Simulation summary

With transition-state theory on HSE06-D3(BJ)//r2SCAN+rVV10, we obtain for the reaction O-H* + MoO2Cl2 → O-MoO2Cl* + HCl at a full inhibitor layer of 3-hexyne (bound by hexyne + H* → C6H11*; 2.7 per nm²), less one molecule per cell, on amorphous WO₃, OH coverage 4.1 nm⁻² (native WOx model) (1.46 nm² cell, gas at 10 Pa) (remark: not checked against measurements; one patch of a glass that a learned potential made; the top may be a constrained point on the way into the layer; with estimated vibrations) a log10 of the site-normalised net rate (s⁻¹) at 250 °C, parallel reactions not considered of 0.3, a log10 of the site-normalised net rate (s⁻¹) at 400 °C, parallel reactions not considered of 0.1 and a log10 of the site-normalised net rate (s⁻¹) at 550 °C, parallel reactions not considered of 0.0.

With transition-state theory on HSE06-D3(BJ)//r2SCAN+rVV10, we obtain for the reaction [C3H3N2]H* + Hf(NMe2)4 → [C3H3N2]Hf(NMe2)3* + HNMe2 (Hf(NMe2)4 = tetrakis(dimethylamido)hafnium) at a full inhibitor layer of imidazole (bound by imidazole + OH* → C3H3N2* + H2O; 3.3 per nm²), less one molecule per cell, on non-crystalline HfO₂ with 6.7 surface OH groups per square nanometer (1.19 nm² cell, gas at 10 Pa) (remark: not checked against measurements; an unconfirmed saddle; one patch of a glass that a learned potential made; other bonds change too; with estimated vibrations) a log10 of the site-normalised net rate (s⁻¹) at 150 °C, parallel reactions not considered of 4.1, a log10 of the site-normalised net rate (s⁻¹) at 250 °C, parallel reactions not considered of 4.1 and a log10 of the site-normalised net rate (s⁻¹) at 350 °C, parallel reactions not considered of 4.0.

With r2SCAN+rVV10, we obtain for the reaction MoOCl3* + H2 → MoHCl3(OH)* on TiN(111), with a full layer of O in the places of the next N, and H on one O in three, carrying the product of O-H* + MoOCl4 → O-MoOCl3* + HCl (0.93 nm² cell) (remark: other bonds change too; the precursor's own reaction is doubtful) a d_TS(H–O) of the bond formed in the reaction of 1.23 Å, a d_TS(Mo–H) of the bond formed in the reaction of 1.85 Å, a H-H separation in the transition state, bond broken in the reaction of 1.05 Å and a lower bound on ν_imag of the transition state of 1293 cm^-1.

Calculations on the reaction C4H10O3P* + H2O → BuPO3H2 + OH* at a full inhibitor layer of butylphosphonic acid (bound by BuPO3H2 → PC4H10O3* + ½ H2; 5.2 per nm²) on distorted cubic TaN(100), bare (1.54 nm² cell) with r2SCAN+rVV10 (remark: this method missed its lab check on layers' densities and losses; a structure isn't fully relaxed; other bonds change too; the ideal slab's distortion is peculiar to this cell; the reference surface relaxed to a lower form) yield a net reaction energy with reactants and products at infinite separation of 2.60 eV and a byproduct desorption energy, E_des of 2.66 eV.

Calculations on the reaction [C6H17N2Si]* + Mo(MeCp)(CO)2(NO) → [C6H17N2Si]Mo(MeCp)(CO)(NO)* + CO (Mo(MeCp)(CO)2(NO) = dicarbonyl(methylcyclopentadienyl)(nitrosyl)molybdenum) at a full inhibitor layer of bis(dimethylamino)dimethylsilane (bound by SiMe2(NMe2)2 → SiC6H17N2* + ½ H2; 2.0 per nm²) on bare molybdenum(110) (1.54 nm² cell, gas at 10 Pa) with transition-state theory on rev-vdW-DF2//r2SCAN+rVV10 (remark: not checked against measurements; an unconfirmed saddle; the separated products may be too high; with estimated vibrations) yield a log10 of the site-normalised net rate (s⁻¹) at 150 °C, parallel reactions not considered of -24.3, a log10 of the site-normalised net rate (s⁻¹) at 250 °C, parallel reactions not considered of -20.5 and a log10 of the site-normalised net rate (s⁻¹) at 350 °C, parallel reactions not considered of -17.9.

With transition-state theory on r2SCAN+rVV10, we obtain for the reaction [C4H9S]* + Ru(tmm)(CO)3 → [C4H9S]Ru(tmm)(CO)2* + CO (Ru(tmm)(CO)3 = tricarbonyl(trimethylenemethane)ruthenium) at a full inhibitor layer of butanethiol (bound by BuSH + OH* → C4H9S* + H2O; 5.7 per nm²) on OH-covered wurtzite CoO(0001) (5.7 bridging OH/nm²) as a model for the native oxide on Co (1.40 nm² cell, gas at 10 Pa) (remark: not checked against measurements; from a constrained structure, not a true saddle; with estimated vibrations) an Arrhenius activation energy E_a with the adsorbed state as initial state, T = 250 °C of 6.27 eV, a log₁₀ of the Arrhenius prefactor for the surface reaction starting from the adsorbed state, in s⁻¹, at 250 °C of 13.0, a log k (base 10, k in s⁻¹) for the surface reaction from the adsorbed state at 250 °C of -47.3 and a log10 of the reaction probability at 250 °C of -62.4.

Calculations on the reaction RuCp2 → C10H9Ru* + H* (by C-H scission; RuCp2 = bis(cyclopentadienyl)ruthenium) on bare NiSi(010), in the setting Pnma, whose b is the shortest axis (1.13 nm² cell) with r2SCAN+rVV10 (remark: crowded by its periodic images; the slab has a lower form) yield a d_TS(C–H) of the bond cleaved in the reaction of 1.71 Å, a lower bound on ν_imag of the transition state of 820 cm^-1 and a zero-point correction to the TS energy referenced to the separated reactants of -0.19 eV.

With optB88-vdW//r2SCAN+rVV10, we obtain for the reaction Ru(EtCp)2 → C14H17Ru* + H* (by C-H scission; Ru(EtCp)2 = bis(ethylcyclopentadienyl)ruthenium) at a full inhibitor layer of (tert-butyl)(dimethylamino)dimethylsilane (bound by SiMe2(tBu)(NMe2) → SiC8H20N* + ½ H2; 1.9 per nm²) on bare ruthenium(0001) (1.57 nm² cell) (remark: not checked against measurements; an unconfirmed saddle; the inhibitors move aside, over an unknown barrier) a TS energy relative to separated reactants of 1.18 eV, an E_a from the adsorbed state of 2.24 eV and a ΔE_TS = E_TS(with inhibitor) − E_TS(without inhibitor), best site on each surface of 2.86 eV.

Calculations on the reaction HfCl4 → HfCl3* + Cl* at a full inhibitor layer of pinacolborane (bound by HBpin → BC6H12O2* + ½ H2; 2.7 per nm²) on bare tungsten(110) (1.48 nm² cell, gas at 10 Pa) with transition-state theory on optB88-vdW//r2SCAN+rVV10 (remark: not checked against measurements; from a constrained structure, not a true saddle; the inhibitors move aside, over an unknown barrier; the product can fall back, so it assumes a further step that takes 1 s; the top may be a constrained point on the way into the layer; with estimated vibrations) yield a log10 of the site-normalised net rate (s⁻¹) at 150 °C, parallel reactions not considered of -12.0, a log10 of the site-normalised net rate (s⁻¹) at 250 °C, parallel reactions not considered of -12.4 and a log10 of the site-normalised net rate (s⁻¹) at 350 °C, parallel reactions not considered of -12.6.

Calculations on the reaction MoO2Cl2 → MoOCl* + O* + Cl* (in which further bonds part too) on clean tungsten-terminated WC(0001) (0.88 nm² cell) with optB88-vdW//r2SCAN+rVV10 (remark: not checked against measurements; other bonds change too) yield a reaction energy to the adsorbed products relative to the separated reactants (annealed surface) of -5.62 eV.

Calculations on the reaction Ru(PhEt)(Et-chd·H)* + H2 → Ru(Et-chd·H)(H2)* + PhEt (with further changes of bonds) on β-Si3N4(0001) with 6.0 OH and 6.0 NH per nm², carrying the product of O-H* + Ru(PhEt)(Et-chd) → O-Ru(PhEt)(Et-chd·H)* (1.50 nm² cell) with ωB97M-V//r2SCAN+rVV10 (remark: not checked against measurements; a lower path may exist; from a constrained structure, not a true saddle; the ligand could probably leave far faster unaided; the slab has a lower form) yield an E_a from the adsorbed state of 1.07 eV and a TS energy relative to separated reactants of 0.98 eV.

With optB88-vdW//r2SCAN+rVV10, we obtain for a full inhibitor layer of CF3C2H4SH (bound by CF3C2H4SH → C3H4SF3* + ½ H2) on bare Cu(111) (1.48 nm² cell, 6.1 molecules per nm²) (remark: r2SCAN+rVV10 missed its lab check on layers' densities and losses) a mean reaction energy, ΔE_rxn, per molecule of -1.21 eV.

With transition-state theory on r2SCAN+rVV10, we obtain for the reaction Mo(NtBu)2(NMe2)2 → MoC12H30N4(H)* (in which the surface's Si-H bond parts, with what it took from the surface in brackets; Mo(NtBu)2(NMe2)2 = bis(tert-butylimido)bis(dimethylamido)molybdenum) on Si(100)-(2×1), with one H on each dimer atom (2.36 nm² cell, gas at 10 Pa) (remark: this method missed its lab check on sticking probabilities; from a constrained structure, not a true saddle; with estimated vibrations) a log₁₀ of the Arrhenius prefactor for the surface reaction starting from the adsorbed state, in s⁻¹, at 250 °C of 13.3 and a log k (base 10, k in s⁻¹) for the surface reaction from the adsorbed state at 250 °C of 9.6.

Calculations on the reaction MoH2(C5H5)* + H2 → MoH3* + CpH on hydroxylated monoclinic ZrO2(-111), with 4.5 bridging OH per nm², carrying the product of O-H* + MoCp2H2 → O-MoH2(C5H5)* + CpH (1.33 nm² cell, gas at 10 Pa) with transition-state theory on HSE06-D3(BJ)//r2SCAN+rVV10 (remark: not checked against measurements; the saddle covers only part of the step) yield an Arrhenius activation energy E_a with the adsorbed state as initial state, T = 250 °C of 0.54 eV, a log k (base 10, k in s⁻¹) for the surface reaction from the adsorbed state at 250 °C of 5.2, a log10 of the rate constant of the reverse reaction in s⁻¹ at 250 °C of 10.5 and a log10 of the reaction probability at 250 °C of -14.2.

Calculations on the reaction Ru(tmm)(CO)3 → C7H5O3Ru* + H* (by C-H scission; Ru(tmm)(CO)3 = tricarbonyl(trimethylenemethane)ruthenium) at a full inhibitor layer of (dimethylamino)trimethylsilane (bound by SiMe3(NMe2) → SiC5H14N* + ½ H2; 1.9 per nm²) on bare Ir(111) (1.59 nm² cell) with r2SCAN+rVV10 (remark: the inhibitors move aside, over an unknown barrier) yield a reacting C···H separation at the transition state of 1.39 Å, a reacting H···Ir separation at the transition state of 1.65 Å and a reacting C···Ir separation at the transition state of 2.15 Å.

Calculations on the initial uptake of tetrakis(dimethylamido)hafnium with no inhibitor on bare β-Mo2N(001) versus amorphous HfO2 with 6.7 OH per nm² (precursor at 10 Pa) with transition-state theory on optB88-vdW//r2SCAN+rVV10 (no better than guessing on published processes) (remark: r2SCAN+rVV10 missed its lab check on sticking probabilities; first steps on ideal surfaces, not a film's selectivity; one patch of a glass that a learned potential made; the slab has a lower form; this approach missed its lab check on selectivity; uptake on Mo2N(001) may be too high) yield a log₁₀ of the uptake-rate ratio of Mo₂N(001) to HfO₂ at 150 °C of 0.0, a log₁₀ of the uptake-rate ratio of Mo₂N(001) to HfO₂ at 250 °C of 0.0 and a log₁₀ of the uptake-rate ratio of Mo₂N(001) to HfO₂ at 350 °C of 0.0.